MgBiS2I (space group C2/m); LDA; V/N 24.7 Å³/atom
Mg2ZrCu4Ge (space group P4/mmm); SevenNet-0 (machine-learned potential); V/N 15.6 Å³/atom
GeSb2Te4 (space group R3m), under uniaxial strain of +1% in the [11-20] direction; rVV10; V/N 33.4 Å³/atom
Ni2WCu (space group P4/mmm); PBEsol; V/N 11.9 Å³/atom